First-principles data

According to r2SCAN+rVV10, triclinic C18H20CuN6O10 [P-1] has an energy above the hull (EAH) of 226 meV atom⁻¹, a cohesion energy of 4.89 eV atom⁻¹ and a ρ_calc of 1.74 g/cc.
According to r2SCAN+rVV10, monoclinic C1 La1 [C2/m] has a shear modulus μ of 9.3 GPa, a Young's modulus of 25.7 GPa, a Poisson's ratio σ of 0.38, a ρ_calc of 5.06 g/cc, a bulk modulus of 32.5 GPa and an A^U of 18.